t-phase (P42/nmc) HfO2 with La and Si dopants on 12.5% and 6.25% of the cation sites and compensating vacancies on 3.12% of the O sublattice, zero stress, one Hf26La4Si2O62 special quasirandom structure (SQS)
functional: r2SCAN+rVV10
remark: this method missed its lab check; the tetragonal cell is distorted, and is tetragonal only on average
average low-frequency dielectric constant at constant strain: 25.3
smallest eigenvalue of the static ε_r tensor at zero strain change: 23.2
intermediate principal value of the clamped static dielectric tensor: 25.6
highest principal component of the static clamped-strain permittivity: 27.2

α-Al2O3, substitutional gallium on the aluminum site next to substitutional calcium on the aluminum site (Ga(Al)–Ca(Al)), charge 0, spin 1/2, about C1 symmetry, nucleus: O with 3 Al at 1.87 to 2.00 Å, with the most spin
functional: DD-PBE0 on HSE06 geometries
isotropic hyperfine parameter a for ¹⁷O: -60.5 MHz
¹⁷O dipolar hyperfine coupling T (A∥ = a_iso + 2T): -95.2 MHz
¹⁷O C_Q: -9.91 MHz
integrated spin magnetization in the atom's Voronoi volume: 0.582 electrons

reaction Ni(tmeda)Cl2* → NiCl2* + tmeda* on Al/Ni-terminated NiAl(110) precovered with 6.1 Cl per nm², 1.64 nm² cell, tmeda: tetramethylethylenediamine
functional: harmonic transition-state theory on RPBE//rev-vdW-DF2
remark: the barrier may be too high, as the path starts above the reactants' lowest state; the search may have missed a lower arrangement of the layer; the path may rise further; any barrier to entering the layer is left out; only an estimate, as no saddle converged; may be too fast, as any rise to the separated fragments isn't counted; may be bound too weakly, as this method favours another spin
log10 γ (reaction probability per gas-phase collision with the surface, no blocking by the layer, 300 °C): -18.2

the reaction Rh(hfac)(CO)2* → Rh(CF3C(O)CC(CF3)O)(CO)2* + H* on Rh(111) precovered with 7.6 O per nm², 1.57 nm² cell, hfac: hexafluoroacetylacetonate
functional: harmonic transition-state theory on optB88-vdW//rev-vdW-DF2
remark: the same calculation in rev-vdW-DF2 missed its lab check on clean surfaces' barriers; the layer rearranges into a higher form than its reference, and a lower one may exist; the layer has a lower arrangement that the search missed; the barrier may be too high, as the path starts above the reactants' lowest state; the surface itself rearranges; the search may have missed a lower arrangement of the layer; may be too fast, as any rise to the separated fragments isn't counted
lg(k_fwd/s⁻¹) at 200 °C: -13.5
lg(k_fwd/s⁻¹) at 300 °C: -9.0
lg(k_fwd/s⁻¹) at 400 °C: -5.8

vapor-phase conversion of GaHF2 and BH3 into GaH2F and BH2F by exchange of ligands
functional: ωB97M-V//ωB97X-D3(BJ)
remark: not checked against measurements
heat of reaction ΔH at 298 K: -63.1 kJ mol⁻¹
Gibbs free energy of reaction at 100 °C and 1 bar: -66.7 kJ mol⁻¹
Gibbs free energy of reaction at 200 °C and 1 bar: -67.4 kJ mol⁻¹
Gibbs free energy of reaction at 300 °C and 1 bar: -68.2 kJ mol⁻¹
Gibbs free energy of reaction at 400 °C and 1 bar: -68.8 kJ mol⁻¹

H abstraction, Mo((CH3)3CN)2(N(CH3)2)2(ads) → Mo((CH3)3CN)2(CH3NCH2)(N(CH3)2)(ads) + H(ads), on Mo(110) with 14.3 Si atoms/nm² preadsorbed, surface cell area 1.75 nm²
functional: optB88-vdW//rev-vdW-DF2
remark: the same calculation in rev-vdW-DF2 missed its lab check on clean surfaces' barriers; the clean surface's cell may differ in width
ΔE_TS relative to the clean surface (gas-phase reference for both): 3.83 eV

wurtzite CdS (P63mc) with Br on 6.25% of the S sites (1.2×10²¹ cm⁻³), periodic array of neutral dopants, at the undoped r2SCAN+rVV10 lattice, no spin-orbit coupling
functional: TASK on r2SCAN geometries
remark: the same calculation in HSE06 missed its lab check
E_F − E_VBM: 3.835 eV
energy upshift ΔE of the fundamental absorption edge: 1.159 eV
optical (conductivity) effective mass of electrons: 0.533 m_e
unscreened plasma energy ħω_p: 1.80 eV

hexagonal Zr in P6_3/mmc, vanadium diffusing by the vacancy mechanism, Zr-site substitutional–vacancy pair, vacancy also on the Zr site
functional: PBEsol on r2SCAN geometries
remark: the same calculation in r2SCAN missed its lab check on differences between solutes
Q with thermal equilibrium vacancies: 2.82 eV
activation energy of diffusion at a fixed vacancy concentration: 0.65 eV

hydroxylated (001) surface of monoclinic ZrO2 with 7.5 bridging OH groups per nm², surface Zr atom (bonded to 6 O, and to O of the adsorbate; 1.1 Å below the adsorbate-free surface's top heavy atom) beside the adsorbed product of the step O-Hf(C5H5)(NMe2)2* + H2O → O-Hf(C5H5)(NMe2)(OH)* + HNMe2 (earlier: HfCp(NMe2)3 binds at O-H and loses NMe2 as HNMe2), θ = 0.93 nm⁻²
functional: HSE06 ΔSCF on r2SCAN+rVV10 geometries
remark: its lab check passed, but had no case like this; the product may have lower forms; less sure, as electrons probably drifted into a level that the hole pulls down; less sure for a transition metal in a compound
ΔBE(Zr 3d5/2) vs. the substrate peak: -0.19 eV

one Zr atom adsorbed on O-covered TiN(111) (1 ML O at the positions of the next N plane)
functional: RPBE
remark: the same calculation in r2SCAN+rVV10 missed its lab check on barriers; an idealized termination
ΔE_hop, easy direction: 1.108 eV

α-cristobalite SiO2(101) with 4.9 Q3 silanols (single Si-OH) per nm², reaction O-Cu(hfac)* + H2 → O-CuH* + Hhfac (co-reactant's ligand exchange; following O-H* + Cu(hfac)2 → O-Cu(hfac)* + Hhfac; the grafted Cu is bonded to one O of the surface), 1.63 nm² surface cell
functional: r2SCAN+rVV10
zero-point vibrational energy (ZPVE) correction to the barrier height, measured from the adsorbed state: 0.03 eV
ΔZPE of the transition state relative to the separated reactants: 0.10 eV
zero-point energy correction to the adsorption energy before reaction: 0.06 eV
ΔE_ZPE of the overall reaction, from separated reactants to separated products: 0.17 eV

acid hydrolysis of the Sc–N bond in the ScN cluster model ScCl2(H2O)-NHSc(OH)2(H2O) by aqueous H3O⁺, extra explicit H2O: 3, etchant: 1 mol/L, reaction type: hydrolysis
functional: ωB97M-V/SMD//B3LYP-D4
remark: this method missed its lab check; the metal has fewer neighbors than in many solids, so may react far more easily than its film; the metal may hold too few waters; ωB97M-V's barriers on metals are below measured ones; forms with a further bridge, which can be much lower, were left out
gas-phase electronic contribution to ΔG‡ at 25 °C: 89.6 kJ mol⁻¹
implicit solvation term in ΔG‡ (25 °C): -24.9 kJ mol⁻¹
zero-point component ΔE_ZPE of the Gibbs activation energy at 25 °C: -1.6 kJ mol⁻¹
thermal enthalpy part of the Gibbs energy barrier at 25 °C: -4.2 kJ mol⁻¹
-TΔS term in the Gibbs free energy barrier at 25 °C: 8.4 kJ mol⁻¹

orthorhombic NiSi in Pnma, iridium diffusing by the vacancy mechanism, Ir_Si + V_Si start, lowest-energy pair with Ir on the Ni site, axes b < a < c
functional: optB86b-vdW on r2SCAN geometries
remark: the same calculation in r2SCAN missed its lab check
activation energy of diffusion at a fixed vacancy concentration: 0.56 eV

O vacancy with added H and F near the interface of amorphous SiO2 on amorphous InGaZnO4, within non-crystalline SiO2, 0.3 Å from interface no. 1
functional: DFT (r2SCAN)
remark: one site in one model; a nearby site is lower; a lower state of another sort isn't counted; not checked against measurements
energy released on binding free H and F atoms, with the system held at charge +2 throughout: 9.16 eV
energy to remove the bound H and F as free atoms, with E_F at the VBM of amorphous InGaZnO4: 9.16 eV
energy released on binding a free H atom and a free F atom, E_F at mid-gap of a-InGaZnO4: 9.16 eV
binding energy vs. free H + free F atoms (bound if > 0), Fermi energy at the conduction-band minimum of a-InGaZnO4: 9.16 eV

non-crystalline In-Zn oxide of metal composition In:Zn = 1:2, In atom (bonded to 5 O; to 6 O without the defect; 3.68 Å from the defect) at interstitial H (charge -1; as H on metal; nearest metals Zn at 1.6 Å, Zn at 1.8 Å, Zn at 2.5 Å, In at 2.9 Å and Zn at 3.3 Å)
functional: HSE06 on r2SCAN geometries
remark: such values missed their lab check, which had only other elements; a learned potential made the glass; usually not the lowest form at this charge
quadrupole coupling constant C_Q of ¹¹⁵In: 292 MHz

GeSi3 in P-4m2, Ce on Ge's site, an ordered alloy
functional: DFT (r2SCAN)
remark: the spin is unsure
number of unpaired spins in charge state +1: 1
number of unpaired spins in charge state -1: 1
m_loc(Ce), q = +1, PAW-sphere projection: 0.92 μ_B
m_loc(Ce), q = -1, PAW-sphere projection: 0.92 μ_B